Calculated properties

Compound; Space group; Case; lab value; Functional; Result
rhombohedral copper chromium disulfide (CuCrS2); No. 160; transition: Néel; Néel temperature 39 K; r2SCAN fit to orders, Monte Carlo; Néel temperature by the fit to orders 56 K
tetragonal Li2HgGeSe4; No. 121; -; -; DFT (r2SCAN); bulk modulus 37 GPa